Simulation summary

When the (010) facet of BiSb3Se2Te4 (Cm) (slab thickness = 4.2 Å) is calculated with PET-OMAD-S (machine-learned potential), the surface energy is 0.24 J/m2.

When a two-dimensional structure of BiSb3Se4Te2 (Pm) (1-layer) is calculated with PBE+D3(BJ), the mean distance to the nearest neighbour is 2.848 Å, the height between the outermost atoms is 7.246 Å, the lattice constant a is 4.108 Å and the lattice constant b is 7.129 Å.

We ran r²SCAN on the neutral potassium vacancy (V_K) in KPd2O3 (R-3m) (24-site supercell) and found that its mean outward shift of the defect site's first shell of neighbours is 0.053 Å and its largest shift of a host atom is 0.068 Å.

When a neutral O interstitial in AlB2-type TiB2 (P6/mmm) (24-atom cell, Ti-rich) is calculated with TPSS (remark: doubtful: it includes the strain energy of another functional's geometry), the defect formation energy is 2.68 eV.